crystal & system & method & remark & standard Gibbs free energy change at 25 °C [kJ mol⁻¹] \\
\hline
aqueous conversion of [Zn(P2O7)(H2O)4]²⁻ (octahedral, singlet, ligand bound by 2 phosphoryl O) to [Zn(P2O7)(H2O)3]²⁻ (trigonal bipyramidal, singlet, ligand bound by 2 phosphoryl O) & balanced by liquid water; ligand, in any protonation state: pyrophosphate & ωB97M-V/SMD//B3LYP-D4 with no outer waters & not checked against measurements & 4.8 \\
aqueous conversion of [Hf(H2NSO3)(OH)3(H2O)2] (distorted octahedral, singlet, ligand bound by 1 sulfuryl O) to [Hf(H2NSO3)(OH)3(H2O)3] (pentagonal bipyramidal, singlet, ligand bound by 1 sulfuryl O) & balanced by liquid water; ligand, in any protonation state: sulfamate & ωB97M-V/SMD//B3LYP-D4 with no outer waters & not checked against measurements & 28.9 \\
aqueous conversion of [Fe(H3SiO4)2(H2O)4]⁺ (octahedral, sextet, ligand bound by 2 O, protonated at O ×6) to [Fe(H3SiO4)2(H2O)3]⁺ (trigonal bipyramidal, sextet, ligand bound by 2 O, protonated at O ×6) & balanced by liquid water; ligand, in any protonation state: silicate & LC-ωPBE-D3(BJ)/SMD//B3LYP-D4 with no outer waters & not checked against measurements & -1.1 \\
aqueous conversion of [TaOCl(OH)3(H2O)]⁻ (distorted octahedral, singlet) to [TaCl(OH)5]⁻ (octahedral, singlet) & balanced by liquid water & LC-ωPBE-D3(BJ)/SMD//B3LYP-D4 with no outer waters & not checked against measurements & -2.8 \\
aqueous conversion of [Co(OH)2(H2O)4]⁺ (octahedral, singlet) to [Co(OH)2(H2O)4]⁺ (octahedral, quintet) & - & ωB97M-V/SMD//B3LYP-D4 with no outer waters & not checked against measurements & 7.9 \\
the aqueous conversion of [Al(C3H2O4)(OH)(H2O)3] (octahedral, singlet, ligand bound by 2 carboxyl O) to [Al(C3H2O4)(OH)(H2O)2] (trigonal bipyramidal, singlet, ligand bound by 2 carboxyl O) & balanced by liquid water; ligand, in any protonation state: malonate & LC-ωPBE-D3(BJ)/SMD//B3LYP-D4 with no outer waters & not checked against measurements & 4.8 \\
the aqueous conversion of [Cd(C3H4N2)(OH)(H2O)4]⁺ (octahedral, singlet, ligand bound by 1 ring N, protonated at ring N) to [Cd(C3H4N2)(OH)(H2O)3]⁺ (trigonal bipyramidal, singlet, ligand bound by 1 ring N, protonated at ring N) & balanced by liquid water; ligand, in any protonation state: imidazole & ωB97M-V/SMD//B3LYP-D4 with 12 explicit outer waters and a learned potential's vibrations & not checked against measurements; unsure by about 10 kJ/mol & 10.0 \\
aqueous conversion of [Zn(C4H4O5)(H2O)5] (octahedral, singlet, ligand bound by 1 carboxyl O, protonated at alcohol O) to [Zn(C4H4O5)(H2O)3] (octahedral, singlet, ligand bound by 1 alcohol OH and 2 carboxyl O, protonated at coordinated alcohol O) & balanced by liquid water; ligand, in any protonation state: L-malate & PBE0-D3(BJ)/SMD//B3LYP-D4 with no outer waters & not checked against measurements & -7.3 \\
reaction [Sn(OH)4(H2O)2] (distorted octahedral, S = 0) → [Sn(OH)4(H2O)] (trigonal bipyramidal, S = 0) in water & balanced by liquid water & ωB97M-V/SMD//B3LYP-D4 with no outer waters & not checked against measurements & 6.1 \\
aqueous conversion of [Hf(C2H4NO2)(OH)3(H2O)2] (distorted pentagonal bipyramidal, singlet, ligand bound by 1 O on N and 1 carbonyl O, protonated at amide N) to [Hf(C2H4NO2)(OH)3] (trigonal bipyramidal, singlet, ligand bound by 1 O on N and 1 carbonyl O, protonated at amide N) & balanced by liquid water; ligand, in any protonation state: acetohydroxamate & r2SCAN-D4/SMD//B3LYP-D4 with no outer waters & not checked against measurements & -0.3 \\
aqueous conversion of [Ag(C2H3O2)(H2O)2] (distorted T-shaped, singlet, ligand bound by 1 carboxyl O) to [Ag(C2H3O2)(H2O)] (linear, singlet, ligand bound by 1 carboxyl O) & balanced by liquid water; ligand, in any protonation state: acetate & ωB97M-V/SMD//B3LYP-D4 with no outer waters & not checked against measurements & -7.0 \\
the aqueous conversion of [La(OH)3(H2O)5] (dodecahedral, singlet) to [La(OH)3(H2O)2] (square pyramidal, singlet) & balanced by liquid water & ωB97M-V/SMD//B3LYP-D4 with 12 explicit outer waters and a learned potential's vibrations & not checked against measurements; unsure by about 10 kJ/mol & 15.0 \\